| Compound | Space group | Case | Theory | Remark | Mean electron effective mass [m_e] | experiment |
|---|---|---|---|---|---|---|
| tetragonal Cs3TaSe4 | No. 121 | - | DFT-LDA | doubtful | 0.83 | - |
| monoclinic Mg3BeZn2S6 | No. 8 | - | DFT (PBEsol) | - | 0.24 | - |
| ZrSn4S4Se6 | P3m1 | - | rSCAN | - | 0.52 | - |
| tetragonal Cs4RbAuO2Se | No. 123 | - | DFT (PBEsol) | doubtful | 0.54 | - |
| I2Br | C2 | - | SOGGA | - | 0.72 | - |
| tetragonal In2CS | No. 122 | uniaxial [110] strain of +3% | GLLB-SC | - | 0.09 | - |
| trigonal GaAl4B3N8 | No. 156 | - | r2SCAN-L | - | 0.88 | - |
| triclinic Ta3NbO6 | No. 2 | - | DFT (PBEsol) | doubtful | 1.60 | - |
| C2H12B2N2 | P21/c | - | BEEF-vdW | - | 1.46 | - |
| monoclinic Sn3Pb5O8 | No. 8 | - | DFT (PBEsol) | - | 0.40 | - |
| BeHgMgS3 | Imm2 | - | MGGAC | - | 0.29 | - |
| triclinic NaSbV4O12 | No. 2 | +1% isotropic strain within the (001) plane | r2SCAN meta-GGA | - | 3.30 | - |
| SrGa2O4 | Pnma | on the lattice of CaGa2O4 | r2SCAN meta-GGA | - | 0.32 | - |
| brookite TiO2 | Pbca | +2.25% shear strain between [010] and [001] | GFN1-xTB (tight binding) | doubtful | 2.81 | unstrained TiO2 (anatase, I41/amd): electron mass 1 m_e (smallest effective mass, slightly oxygen-deficient) |
| monoclinic NbOBrI2 | No. 12 | +0.5% isotropic strain within the (010) plane | rev-vdW-DF2 | - | 2.23 | - |
| beta-cristobalite silicon(IV) oxide | No. 122 | +1.2% isotropic strain within the (100) plane | optB88-vdW | - | 0.58 | SiO2 (amorphous): electron mass 0.5 m_e (film, tunnelling effective mass, thermally grown thin oxide, Fowler-Nordheim tunnelling) |
| tetragonal LiAg2SbSe4 | No. 111 | - | DFT (PBEsol) | - | 0.67 | - |
| Al4SiO8 | C2/m | -1.2% biaxial strain in the (001) plane | r2SCAN meta-GGA | - | 0.42 | - |
| Ca6W2N6O | R-3 | - | r2SCAN meta-GGA | doubtful | 1.71 | - |
| orthorhombic Cs2ZnSi | No. 63 | -3% biaxial strain in (001), no Poisson relaxation | HSE06 hybrid DFT | - | 0.44 | - |
| monoclinic Bi3SbO2S4 | No. 8 | under 1.5 GPa pressure | DFT (PBEsol) | - | 0.24 | - |
| SrYAgSe3 | Cmcm | +1% biaxial strain in the (100) plane | r2SCAN meta-GGA | - | 0.69 | - |
| C2N2Te3 | Pnma | - | DFT-LDA | - | 0.55 | - |
| trigonal CaB2O3F2 | No. 157 | at the lattice parameters of SrB2O3F2 | WC | - | 0.61 | - |